Relaxed structures from a DFT study of one Nb atom on free-standing monolayer 1H-MoSe2 with O in place of one Se of the upper face

They can include metastable forms and reference structures, such as a clean host or a free molecule. Learned potentials proposed many of the starting structures, and made any amorphous part.

A slab (Mo27NbOSe53, net moment 1 μB), relaxed in r2SCAN+rVV10:
82
Lattice="14.8664 8.5831 0 -14.8664 8.5831 0 0 0 17" pbc="T T F"
Se -14.771 8.544 6.362
Se -1.69 2.885 6.606
Se 1.671 2.885 6.568
Se -9.88 5.71 6.621
Se -0.012 5.731 6.649
Se 3.302 5.731 6.644
Se -11.502 8.589 6.559
Se -8.221 8.584 6.648
Se -9.881 11.455 6.629
Se 1.656 14.271 6.59
Se -6.582 5.718 6.681
Se -3.31 5.685 6.713
Se 6.622 5.727 6.677
Se -4.933 8.577 6.698
Se -1.662 8.579 6.694
Se 1.631 8.586 6.663
Se 4.941 8.58 6.66
Se 8.263 8.582 6.711
Se -6.581 11.45 6.685
Se 3.294 11.44 6.653
Se 6.616 11.447 6.667
Se 9.906 11.422 6.719
Se -3.298 11.453 6.703
Se -0.022 11.45 6.674
Se -1.699 14.347 6.727
Se 9.938 5.745 6.751
Se 11.56 8.593 6.781
Mo -1.404 0.897 8.122
Mo -13.216 9.509 8.147
Mo -11.558 6.683 8.237
Mo 0.079 15.353 8.2
Mo -6.616 3.821 8.35
Mo 0.009 3.783 8.261
Mo 3.306 3.796 8.272
Mo -8.258 6.678 8.307
Mo -1.645 6.656 8.342
Mo 1.645 6.664 8.311
Mo 4.944 6.667 8.318
Mo -9.904 9.538 8.273
Mo -6.601 9.534 8.336
Mo -0.002 9.541 8.336
Mo 3.286 9.536 8.316
Mo 6.571 9.543 8.326
Mo -8.259 12.394 8.323
Mo -1.644 12.418 8.331
Mo 1.649 12.416 8.309
Mo 4.947 12.405 8.304
Mo -3.304 3.763 8.37
Mo -4.95 6.668 8.359
Mo 8.239 6.668 8.373
Mo -3.297 9.542 8.361
Mo 9.859 9.557 8.414
Mo -4.955 12.394 8.369
Mo 11.526 6.716 8.463
O -14.73 8.594 9.234
Se -1.566 2.682 9.946
Se 1.644 2.775 9.885
Se -9.939 5.743 9.94
Se -11.616 8.591 9.878
Se -9.929 11.426 9.949
Se 1.656 14.378 9.917
Se -4.977 2.887 10.042
Se -6.629 5.735 9.998
Se -3.285 5.694 10.01
Se 0.013 5.665 9.962
Se 3.289 5.687 9.956
Se 6.57 5.704 9.998
Se -8.283 8.584 9.964
Se -4.955 8.585 10.01
Se -1.639 8.572 10.002
Se 1.647 8.571 9.98
Se 4.919 8.577 9.977
Se 8.147 8.588 10.016
Se -6.625 11.432 10.001
Se -3.275 11.466 10.018
Se 0.01 11.47 9.987
Se 3.292 11.458 9.965
Se 6.573 11.457 9.985
Se -5.002 14.265 10.055
Se -1.531 14.518 10.113
Se 11.107 8.477 10.403
Nb 13.51 8.535 10.638

A slab (Mo27NbOSe53, net moment 1 μB), relaxed in r2SCAN+rVV10:
82
Lattice="14.8664 8.5831 0 -14.8664 8.5831 0 0 0 17" pbc="T T F"
Se 0.011 0.108 6.36
Se -1.682 2.888 6.589
Se 1.686 2.917 6.558
Se 4.978 2.889 6.628
Se 0.003 5.761 6.62
Se 3.321 5.761 6.647
Se -11.535 8.595 6.567
Se -8.254 8.584 6.643
Se 1.651 14.267 6.606
Se 4.955 14.297 6.648
Se -6.617 5.71 6.662
Se -3.315 5.723 6.652
Se 6.624 5.749 6.684
Se 11.573 8.528 6.726
Se -4.967 8.579 6.659
Se -1.647 8.596 6.666
Se 1.659 8.614 6.681
Se 4.959 8.612 6.697
Se 8.267 8.59 6.702
Se 6.596 11.444 6.693
Se 9.903 11.429 6.672
Se -6.598 11.461 6.677
Se -3.306 11.455 6.71
Se -0.024 11.457 6.718
Se 3.267 11.464 6.712
Se 9.942 5.741 6.751
Se -1.647 14.305 6.78
Mo 1.625 0.973 8.146
Mo 0.073 15.508 8.122
Mo -1.534 0.98 8.199
Mo 0.006 3.822 8.235
Mo -6.607 3.817 8.335
Mo -3.292 3.81 8.307
Mo 3.306 3.827 8.272
Mo 6.601 3.823 8.322
Mo -11.587 6.706 8.26
Mo -8.274 6.682 8.31
Mo -4.967 6.667 8.315
Mo -1.652 6.672 8.303
Mo 1.652 6.682 8.307
Mo 4.955 6.689 8.335
Mo -6.623 9.538 8.317
Mo -3.319 9.509 8.325
Mo -0.002 9.533 8.349
Mo 9.931 9.54 8.33
Mo -9.928 9.555 8.271
Mo 4.94 12.42 8.341
Mo 8.254 6.686 8.368
Mo 6.613 9.547 8.36
Mo 3.298 9.552 8.358
Mo -1.662 12.349 8.414
Mo -4.974 12.391 8.373
Mo 1.604 12.43 8.37
Mo -3.289 15.215 8.462
O 0.075 0.119 9.231
Se -1.589 2.835 9.915
Se 1.63 2.817 9.876
Se 4.929 2.861 9.948
Se 0.002 5.694 9.939
Se -11.644 8.626 9.884
Se 1.538 14.476 9.945
Se -4.931 2.864 9.986
Se -6.623 5.73 9.978
Se -3.3 5.711 9.964
Se 3.291 5.708 9.963
Se 6.586 5.72 10.001
Se -9.956 5.768 9.961
Se -8.299 8.595 9.955
Se -4.982 8.561 9.976
Se -1.661 8.554 9.984
Se 1.65 8.564 9.997
Se 4.955 8.589 10.01
Se 8.29 8.604 10.017
Se -6.643 11.428 9.998
Se -3.358 11.351 10.015
Se 0.009 11.419 10.041
Se 3.286 11.481 10.009
Se 6.602 11.468 10.002
Se 9.851 5.709 10.054
Se 11.807 8.588 10.113
Se -1.972 13.971 10.4
Nb -0.719 16.021 10.64

A slab (Mo27NbOSe53, net moment 1 μB), relaxed in r2SCAN+rVV10:
82
Lattice="14.8664 8.5831 0 -14.8664 8.5831 0 0 0 17" pbc="T T F"
Se -0.025 0.101 6.36
Se -4.992 2.881 6.628
Se -1.7 2.911 6.558
Se 1.668 2.881 6.589
Se -3.335 5.754 6.647
Se -0.017 5.754 6.621
Se 8.24 8.577 6.643
Se 11.521 8.588 6.567
Se -4.969 14.29 6.648
Se -1.665 14.26 6.606
Se -6.637 5.742 6.685
Se 3.301 5.716 6.653
Se 6.603 5.703 6.662
Se -11.587 8.521 6.726
Se -8.281 8.582 6.702
Se -4.973 8.605 6.698
Se -1.673 8.607 6.681
Se 1.633 8.589 6.667
Se 4.953 8.572 6.659
Se -9.917 11.422 6.673
Se -6.61 11.437 6.693
Se 0.01 11.45 6.718
Se 3.291 11.448 6.71
Se -3.281 11.457 6.713
Se 6.584 11.454 6.677
Se 1.633 14.298 6.78
Se 4.91 14.317 6.751
Mo -1.639 0.966 8.146
Mo -0.087 15.501 8.122
Mo 1.52 0.973 8.199
Mo -0.02 3.814 8.236
Mo -3.32 3.82 8.273
Mo 3.278 3.803 8.308
Mo 6.593 3.81 8.335
Mo -4.969 6.682 8.336
Mo -1.666 6.675 8.307
Mo 1.638 6.665 8.304
Mo 4.953 6.66 8.315
Mo 8.26 6.675 8.31
Mo 11.573 6.699 8.26
Mo -9.945 9.533 8.33
Mo -0.013 9.526 8.35
Mo 3.304 9.502 8.326
Mo 6.608 9.531 8.318
Mo 9.914 9.548 8.272
Mo -4.954 12.413 8.341
Mo 8.251 12.4 8.323
Mo -8.268 6.678 8.369
Mo -6.627 9.54 8.36
Mo -3.312 9.545 8.359
Mo 1.648 12.342 8.414
Mo -1.619 12.423 8.37
Mo 4.96 12.384 8.373
Mo 3.275 15.209 8.462
O -0.089 0.112 9.232
Se -1.644 2.81 9.877
Se 1.575 2.828 9.915
Se -4.943 2.854 9.948
Se -0.016 5.687 9.939
Se 11.63 8.619 9.884
Se -1.553 14.469 9.945
Se 4.917 2.856 9.986
Se -6.6 5.713 10.001
Se -3.305 5.701 9.964
Se 3.286 5.704 9.965
Se 6.609 5.723 9.979
Se 9.942 5.761 9.961
Se 1.647 8.547 9.985
Se -8.304 8.597 10.017
Se -4.969 8.582 10.01
Se -1.664 8.557 9.998
Se 4.968 8.554 9.977
Se 8.285 8.588 9.956
Se 3.344 11.345 10.016
Se -0.024 11.412 10.041
Se 6.629 11.421 9.998
Se -6.616 11.461 10.002
Se -3.3 11.474 10.01
Se -9.865 5.703 10.054
Se -11.821 8.581 10.114
Se 1.958 13.965 10.4
Nb 0.705 16.014 10.64

A slab (Mo27NbOSe53, net moment 3 μB), relaxed in r2SCAN+rVV10:
82
Lattice="14.8664 8.5831 0 -14.8664 8.5831 0 0 0 17" pbc="T T F"
Se -0.001 17.142 5.972
Se -6.605 5.704 6.214
Se -3.303 5.694 6.235
Se 3.3 5.694 6.236
Se 6.602 5.704 6.214
Se -1.655 8.549 6.227
Se 1.653 8.549 6.227
Se -11.582 8.58 6.176
Se -8.274 8.569 6.207
Se -4.959 8.556 6.22
Se 4.957 8.556 6.22
Se 8.272 8.569 6.208
Se 11.58 8.58 6.176
Se -9.92 11.431 6.215
Se -6.611 11.419 6.203
Se -3.301 11.421 6.196
Se -0.001 11.405 6.193
Se 3.298 11.421 6.196
Se 6.608 11.419 6.203
Se 9.918 11.431 6.215
Se -4.962 14.281 6.178
Se -1.639 14.276 6.153
Se 1.637 14.276 6.153
Se 4.96 14.281 6.178
Se -1.625 2.842 6.28
Se 1.623 2.842 6.28
Se -0.001 5.67 6.303
Mo -13.327 9.406 7.796
Mo 13.325 9.406 7.796
Mo -4.95 12.383 7.85
Mo -1.638 12.391 7.84
Mo 1.636 12.391 7.84
Mo 4.948 12.383 7.85
Mo -3.29 15.236 7.814
Mo 3.287 15.235 7.814
Mo -0.001 15.335 7.756
Mo -3.326 3.792 7.892
Mo 3.324 3.792 7.892
Mo -8.275 6.656 7.857
Mo -4.961 6.652 7.886
Mo -1.683 6.663 7.905
Mo 1.68 6.663 7.905
Mo 4.959 6.652 7.886
Mo 8.272 6.656 7.857
Mo -9.937 9.517 7.863
Mo -6.618 9.517 7.867
Mo -3.308 9.529 7.87
Mo -0.001 9.519 7.878
Mo 3.305 9.529 7.871
Mo 6.615 9.517 7.867
Mo 9.935 9.517 7.863
Mo -8.253 12.374 7.868
Mo 8.25 12.374 7.868
Mo -0.001 3.78 7.971
O -0.001 17.093 8.813
Se -6.631 5.702 9.526
Se 6.629 5.702 9.526
Se -11.636 8.527 9.485
Se 11.634 8.528 9.486
Se -8.285 8.56 9.518
Se -4.965 8.573 9.529
Se -1.668 8.596 9.542
Se 1.666 8.596 9.542
Se 4.963 8.573 9.529
Se 8.282 8.56 9.518
Se -9.889 11.409 9.534
Se -6.594 11.428 9.519
Se -0.001 11.449 9.513
Se 6.592 11.428 9.519
Se 9.887 11.409 9.534
Se -3.291 11.454 9.511
Se 3.289 11.454 9.511
Se -4.926 14.293 9.498
Se -1.6 14.349 9.463
Se 1.598 14.349 9.463
Se 4.924 14.293 9.498
Se -1.736 2.669 9.602
Se 1.735 2.668 9.603
Se -3.323 5.691 9.56
Se 3.32 5.691 9.561
Se -0.001 5.835 9.654
Nb -0.001 3.756 11.028

A slab (Mo27NbOSe53, net moment 3 μB), relaxed in r2SCAN+rVV10:
82
Lattice="14.8664 8.5831 0 -14.8664 8.5831 0 0 0 17" pbc="T T F"
Nb -1.73 0.999 6.004
Se -14.707 8.49 7.207
Se -1.662 3.008 7.485
Se 11.43 8.517 7.485
Se -4.994 2.882 7.618
Se 1.69 2.86 7.577
Se -9.904 5.717 7.648
Se -3.325 5.754 7.649
Se 0.016 5.764 7.629
Se -11.53 8.594 7.602
Se 8.221 8.585 7.649
Se -4.984 14.269 7.629
Se -1.633 14.272 7.577
Se 1.658 14.27 7.602
Se -6.618 5.737 7.671
Se 3.311 5.727 7.664
Se 6.599 5.722 7.671
Se -8.256 8.587 7.671
Se -4.962 8.592 7.683
Se -1.656 8.589 7.671
Se 1.657 8.591 7.676
Se 4.944 8.584 7.683
Se -9.892 11.449 7.653
Se -6.612 11.435 7.676
Se -3.305 11.435 7.664
Se 0.005 11.424 7.653
Se 3.301 11.439 7.671
Se 6.589 11.445 7.671
Mo -1.534 0.886 9.055
Mo 1.565 0.902 9.162
Mo 0.032 3.806 9.23
Mo -3.28 15.235 9.23
Mo 0 15.359 9.162
Mo -6.616 3.819 9.314
Mo -3.331 3.807 9.268
Mo 3.301 3.792 9.292
Mo 6.607 3.815 9.33
Mo -11.584 6.687 9.263
Mo -8.275 6.682 9.326
Mo -4.96 6.68 9.331
Mo -1.651 6.665 9.307
Mo 1.652 6.673 9.32
Mo 4.952 6.672 9.335
Mo 8.268 6.679 9.307
Mo -9.927 9.544 9.307
Mo -6.616 9.538 9.341
Mo -3.303 9.541 9.335
Mo -0.001 9.536 9.33
Mo 3.298 9.543 9.341
Mo 6.601 9.538 9.331
Mo 9.903 9.564 9.268
Mo -4.954 12.399 9.32
Mo -1.635 12.411 9.292
Mo 1.637 12.407 9.307
Mo 4.942 12.408 9.326
O -0.015 0.008 10.111
Se -1.609 2.729 10.803
Se 11.698 8.611 10.803
Se 1.602 2.764 10.89
Se -4.939 2.851 10.948
Se -0.002 5.667 10.945
Se 9.957 5.751 10.945
Se -11.677 8.599 10.904
Se -1.593 14.396 10.89
Se 1.581 14.395 10.904
Se 4.934 2.855 10.973
Se -9.957 5.748 10.965
Se -6.619 5.721 10.982
Se -3.294 5.683 10.961
Se 3.29 5.688 10.974
Se 6.622 5.729 10.982
Se -8.294 8.588 10.986
Se -4.956 8.584 10.996
Se -1.651 8.566 10.982
Se 1.645 8.574 10.991
Se 4.954 8.582 10.996
Se 8.297 8.593 10.961
Se -6.603 11.454 10.991
Se -3.282 11.472 10.974
Se -0.006 11.465 10.973
Se 3.282 11.471 10.986
Se 6.602 11.454 10.982

A slab (Mo27NbOSe53, net moment 3 μB), relaxed in r2SCAN+rVV10:
82
Lattice="14.8664 8.5831 0 -14.8664 8.5831 0 0 0 17" pbc="T T F"
Nb 0.172 2.151 5.869
Se 0.002 17.152 7.413
Se -1.683 2.863 7.67
Se -11.561 8.578 7.739
Se 11.549 8.585 7.72
Se -4.977 2.873 7.791
Se 1.687 2.853 7.775
Se -6.615 5.724 7.816
Se -3.324 5.723 7.808
Se -0.01 5.738 7.763
Se 3.314 5.737 7.785
Se 6.611 5.725 7.799
Se -8.264 8.579 7.803
Se -4.963 8.581 7.819
Se -1.662 8.584 7.809
Se 1.649 8.583 7.808
Se 4.955 8.589 7.811
Se 8.256 8.586 7.793
Se -9.88 11.444 7.776
Se -6.599 11.438 7.805
Se -3.3 11.439 7.805
Se -0.002 11.429 7.8
Se 3.295 11.44 7.807
Se 6.599 11.443 7.812
Se -4.96 14.295 7.775
Se -1.63 14.285 7.754
Se 1.629 14.284 7.765
Se 4.955 14.294 7.788
Mo -13.319 9.45 9.323
Mo 13.315 9.474 9.284
Mo -0.016 3.806 9.394
Mo 3.328 3.809 9.419
Mo 1.644 6.656 9.445
Mo 8.27 6.677 9.447
Mo -9.943 9.542 9.433
Mo 9.932 9.541 9.426
Mo -1.641 12.406 9.449
Mo -3.282 15.266 9.394
Mo -0.007 15.349 9.373
Mo 3.279 15.264 9.412
Mo -3.324 3.799 9.462
Mo -8.279 6.674 9.463
Mo -4.964 6.675 9.476
Mo -1.654 6.665 9.452
Mo 4.954 6.673 9.458
Mo -6.619 9.537 9.469
Mo -3.308 9.539 9.472
Mo -0.007 9.531 9.466
Mo 3.299 9.536 9.469
Mo 6.613 9.535 9.466
Mo -8.255 12.396 9.454
Mo -4.948 12.405 9.456
Mo 1.634 12.402 9.453
Mo 4.941 12.4 9.464
Mo 8.25 12.395 9.468
O -0.009 17.153 10.313
Se -1.614 2.755 11.026
Se 1.613 2.769 11.02
Se 11.677 8.597 11.022
Se 4.941 2.855 11.1
Se -6.624 5.722 11.127
Se -3.299 5.699 11.12
Se -0.006 5.674 11.089
Se 3.295 5.692 11.102
Se 6.618 5.724 11.11
Se 9.95 5.748 11.089
Se -11.673 8.59 11.051
Se -8.302 8.589 11.111
Se -4.965 8.586 11.131
Se -1.656 8.569 11.122
Se 1.646 8.561 11.115
Se 4.957 8.578 11.122
Se 8.296 8.584 11.104
Se 6.596 11.444 11.125
Se 9.915 11.425 11.115
Se -6.604 11.453 11.118
Se -3.292 11.464 11.118
Se -0.005 11.452 11.118
Se 3.284 11.455 11.122
Se 4.912 14.322 11.105
Se -1.61 14.376 11.067
Se 1.597 14.372 11.073

A slab (Mo27NbOSe53, net moment 3 μB), relaxed in r2SCAN+rVV10:
82
Lattice="14.8664 8.5831 0 -14.8664 8.5831 0 0 0 17" pbc="T T F"
Se 1.572 13.583 6.17
Se 14.824 8.59 7.09
Se -1.713 2.91 7.289
Se 1.626 2.886 7.3
Se -9.77 5.745 7.344
Se -0.028 5.742 7.327
Se -11.636 8.591 7.291
Se -1.704 8.584 7.347
Se 1.633 8.574 7.322
Se 4.956 8.561 7.344
Se -0.156 11.387 7.271
Se 3.401 11.399 7.266
Se -6.561 5.73 7.383
Se -3.321 5.746 7.36
Se 3.282 5.703 7.353
Se 6.566 5.715 7.376
Se 9.829 5.723 7.383
Se -8.259 8.573 7.423
Se -4.99 8.598 7.389
Se 8.239 8.578 7.375
Se 11.493 8.583 7.375
Se -9.928 11.421 7.383
Se -6.646 11.447 7.399
Se 6.641 11.441 7.363
Se -3.379 11.46 7.375
Se 9.89 11.452 7.366
Se -1.765 14.358 7.421
Mo 1.618 15.262 7.777
Mo 1.619 12.375 8.743
Mo -1.653 1.027 8.931
Mo 1.487 0.995 8.918
Mo -6.591 3.826 9.04
Mo -3.318 3.832 9.009
Mo -0.039 3.817 8.965
Mo 3.256 3.787 9.011
Mo 6.565 3.821 9.047
Mo -4.937 6.686 9.048
Mo -1.663 6.685 9.007
Mo 1.627 6.673 8.991
Mo 4.913 6.67 9.021
Mo 8.196 6.676 9.047
Mo -3.336 9.547 9.028
Mo -0.028 9.539 8.975
Mo 3.296 9.539 8.97
Mo 6.59 9.528 9.017
Mo 9.883 9.558 9.033
Mo -1.7 12.385 9.008
Mo 4.98 12.42 8.987
Mo -8.165 6.65 9.084
Mo 11.421 6.676 9.072
Mo -11.132 6.777 9.138
Mo -9.952 9.529 9.055
Mo -6.628 9.55 9.065
Mo -5.011 12.416 9.059
Nb -0.441 15.627 9.242
O -0.128 0.243 10.04
Se 1.647 14.437 10.184
Se 3.219 11.514 10.536
Se 1.566 2.821 10.642
Se -0.014 5.713 10.647
Se 1.636 8.601 10.633
Se 0.048 11.503 10.555
Se -4.951 2.871 10.692
Se -1.661 2.854 10.65
Se 4.908 2.855 10.693
Se -6.53 5.706 10.735
Se -3.28 5.726 10.687
Se 3.252 5.706 10.665
Se 6.539 5.731 10.703
Se 9.805 5.728 10.737
Se -8.28 8.59 10.719
Se -4.958 8.597 10.709
Se -1.65 8.601 10.663
Se 4.909 8.598 10.663
Se 8.229 8.598 10.694
Se 11.59 8.637 10.66
Se -11.679 8.673 10.699
Se -3.328 11.442 10.688
Se 6.592 11.431 10.664
Se -6.652 11.457 10.72
Se -1.827 14.247 10.83
Se 5.109 14.212 10.827

A slab (Mo27NbOSe53, net moment 3 μB), relaxed in r2SCAN+rVV10:
82
Lattice="14.8664 8.5831 0 -14.8664 8.5831 0 0 0 17" pbc="T T F"
Se 0.004 0.181 6.62
Se -1.679 3.074 6.783
Se 1.646 3.122 6.758
Se 3.294 5.792 6.946
Se -0.023 5.878 6.905
Se -11.64 8.533 6.926
Se -9.965 11.409 6.939
Se -0.034 11.467 6.936
Se -5.198 14.16 6.875
Se -1.911 14.15 6.851
Se 1.845 14.192 6.85
Se 5.171 14.151 6.853
Se -6.552 5.667 6.97
Se 6.521 5.68 6.971
Se -3.325 5.771 6.951
Se -8.303 8.52 6.959
Se 8.291 8.518 6.98
Se 11.642 8.499 6.988
Se -5.012 8.56 6.967
Se -1.694 8.638 6.96
Se 1.654 8.645 6.958
Se 4.981 8.574 6.97
Se -6.717 11.36 6.969
Se -3.416 11.392 6.976
Se 3.367 11.407 6.964
Se 6.691 11.351 6.969
Se 9.944 11.387 6.955
Mo 1.526 1.353 8.433
Mo 1.356 16.055 8.411
Mo -1.528 1.293 8.458
Mo -0.016 3.954 8.525
Nb -1.271 15.915 8.512
Mo -3.278 3.841 8.586
Mo 6.513 3.763 8.625
Mo 3.251 3.853 8.573
Mo -8.22 6.6 8.621
Mo 8.174 6.593 8.636
Mo -4.957 6.668 8.632
Mo -1.673 6.732 8.603
Mo 1.633 6.737 8.599
Mo 4.923 6.68 8.631
Mo -9.97 9.499 8.585
Mo -6.683 9.47 8.633
Mo -3.38 9.515 8.631
Mo 3.336 9.531 8.626
Mo 6.652 9.474 8.64
Mo 9.965 9.486 8.612
Mo -0.021 9.58 8.612
Mo -5.105 12.333 8.633
Mo -1.726 12.321 8.607
Mo 1.658 12.339 8.584
Mo 5.068 12.337 8.62
Mo 8.319 12.338 8.629
Mo -3.66 14.982 8.602
Mo 3.626 14.978 8.565
O 0.046 0.237 9.465
Se -11.776 8.521 10.099
Se 11.768 8.522 10.14
Se -0.018 5.802 10.247
Se 1.7 14.303 10.177
Se 4.847 2.804 10.253
Se -1.596 2.96 10.268
Se 1.576 2.982 10.265
Se -6.562 5.669 10.289
Se -3.294 5.732 10.269
Se 3.26 5.741 10.263
Se 6.515 5.67 10.296
Se -8.351 8.527 10.271
Se 8.319 8.525 10.283
Se -5.01 8.558 10.302
Se -1.677 8.62 10.273
Se 1.641 8.625 10.269
Se 4.967 8.572 10.3
Se -6.726 11.363 10.297
Se -3.391 11.407 10.275
Se 3.333 11.441 10.26
Se 6.685 11.367 10.297
Se 9.987 11.386 10.266
Se -0.019 11.482 10.267
Se -1.829 14.212 10.305
Se -5.161 14.176 10.38
Se 5.107 14.18 10.359

A slab (Mo27NbOSe53, net moment 3 μB), relaxed in r2SCAN+rVV10:
82
Lattice="14.8664 8.5831 0 -14.8664 8.5831 0 0 0 17" pbc="T T F"
Se 0.018 0.52 6.256
Se -1.905 13.991 6.529
Se -1.719 3.175 6.634
Se 11.606 8.521 6.73
Se -4.978 2.873 6.816
Se 1.711 3.012 6.763
Se 0.004 5.864 6.836
Se -5.116 14.175 6.792
Se -6.63 5.727 6.934
Se 3.313 5.738 6.909
Se 6.559 5.654 6.926
Se -3.355 5.839 6.868
Se 8.249 8.528 6.851
Se -1.669 8.643 6.932
Se 1.668 8.617 6.93
Se 4.962 8.56 6.918
Se -3.381 11.354 6.922
Se 6.601 11.413 6.929
Se -11.614 8.44 7.009
Se -8.338 8.552 7
Se -5.023 8.598 6.956
Se -9.942 11.36 6.954
Se -6.686 11.373 6.955
Se 0.071 11.448 6.977
Se 3.294 11.467 7.023
Se 4.959 14.244 6.981
Se 1.472 14.426 7.409
Nb -0.926 15.929 7.748
Mo -1.603 1.294 8.203
Mo 1.48 1.108 8.363
Mo -0.025 3.913 8.414
Mo 9.958 9.51 8.426
Mo -3.434 15.062 8.376
Mo -3.315 3.882 8.455
Mo 8.252 6.622 8.536
Mo -1.667 6.714 8.539
Mo -1.678 12.313 8.518
Mo 8.287 12.366 8.546
Mo 3.276 3.812 8.553
Mo -8.259 6.629 8.637
Mo -4.978 6.691 8.586
Mo 1.652 6.697 8.557
Mo 4.952 6.654 8.581
Mo -10.018 9.484 8.635
Mo -6.67 9.505 8.643
Mo -3.351 9.523 8.614
Mo 0.007 9.533 8.609
Mo 3.338 9.499 8.606
Mo 6.646 9.486 8.556
Mo -8.312 12.349 8.613
Mo -5.02 12.367 8.571
Mo 5.013 12.353 8.656
Mo 1.679 12.324 8.77
Mo 3.461 15.086 8.793
O -0.133 0.306 9.312
Mo 0.878 15.727 9.492
Se 11.766 8.561 9.88
Se -1.461 14.434 9.96
Se -1.645 2.916 10.084
Se 1.532 2.874 10.128
Se 9.985 11.379 10.127
Se -6.56 5.663 10.247
Se -3.302 5.716 10.19
Se -0.018 5.727 10.168
Se 3.281 5.706 10.225
Se 6.608 5.704 10.234
Se 5.013 8.539 10.243
Se -1.668 8.567 10.246
Se 8.372 8.556 10.155
Se 6.705 11.362 10.243
Se -3.328 11.464 10.235
Se -4.948 14.29 10.215
Se 4.867 2.828 10.264
Se -11.898 8.541 10.26
Se -8.34 8.551 10.294
Se -4.99 8.565 10.283
Se 1.661 8.557 10.253
Se 3.397 11.312 10.322
Se -6.647 11.429 10.275
Se -0.074 11.407 10.294
Se 5.133 14.195 10.393
Se 2.026 13.968 10.744

A slab (Mo27NbOSe53, net moment 3 μB), relaxed in r2SCAN+rVV10:
82
Lattice="14.8664 8.5831 0 -14.8664 8.5831 0 0 0 17" pbc="T T F"
Se 0.566 0.329 5.652
Nb 14.214 8.212 7.495
Se -1.629 14.354 7.949
Se -1.614 2.794 8.004
Se 1.611 2.783 7.992
Se 4.931 2.847 8.007
Se -4.952 2.868 8.006
Se -9.927 5.731 8.008
Se -6.615 5.722 8.013
Se -3.297 5.693 8.015
Se -0.001 5.704 8.007
Se 3.285 5.69 8.014
Se 6.597 5.717 8.012
Se 9.91 5.722 7.999
Se -11.652 8.588 7.993
Se -8.297 8.584 8.014
Se -4.966 8.576 8.014
Se -1.655 8.574 8.011
Se 1.648 8.578 8.013
Se 4.944 8.578 8.014
Se 8.267 8.591 8.012
Se 11.613 8.58 7.951
Se -6.617 11.439 8.011
Se -3.294 11.448 8.011
Se 0.007 11.445 8.005
Se 6.597 11.447 8.012
Se 3.282 11.465 8.016
Se 1.614 14.371 8.004
Mo 1.444 0.834 9.589
Mo 11.578 6.685 9.648
Mo -1.529 0.896 9.687
Mo -3.287 3.773 9.67
Mo -0.005 3.78 9.657
Mo 3.272 3.768 9.666
Mo 6.592 3.807 9.667
Mo -8.276 6.675 9.667
Mo -4.955 6.663 9.667
Mo -1.65 6.661 9.668
Mo 1.643 6.662 9.667
Mo 4.941 6.663 9.668
Mo 8.266 6.677 9.66
Mo -9.968 9.534 9.667
Mo -6.626 9.531 9.668
Mo -3.305 9.537 9.664
Mo -0.005 9.541 9.666
Mo 3.293 9.544 9.668
Mo 6.606 9.536 9.665
Mo 9.947 9.547 9.657
Mo -4.951 12.404 9.659
Mo -1.625 12.426 9.656
Mo 1.623 12.434 9.671
Mo 4.943 12.407 9.669
Mo 8.26 12.392 9.667
Mo 3.271 15.272 9.657
Mo 0.011 15.396 9.685
O 14.842 8.57 10.734
Se 1.596 2.739 11.293
Se -1.61 2.826 11.348
Se 4.928 2.846 11.325
Se -9.935 5.737 11.32
Se -6.615 5.72 11.323
Se -3.299 5.696 11.32
Se 0.001 5.695 11.32
Se 3.284 5.686 11.321
Se 6.604 5.72 11.319
Se 9.927 5.732 11.31
Se -11.697 8.597 11.294
Se -8.3 8.585 11.321
Se -4.963 8.58 11.32
Se -1.656 8.577 11.322
Se 1.645 8.579 11.323
Se 4.948 8.579 11.321
Se 8.283 8.592 11.312
Se 11.622 8.568 11.326
Se -6.611 11.443 11.319
Se 6.599 11.444 11.323
Se 9.92 11.427 11.323
Se -3.284 11.462 11.31
Se -0.011 11.462 11.323
Se 3.283 11.462 11.321
Se -1.635 14.365 11.325
Se 1.642 14.36 11.348
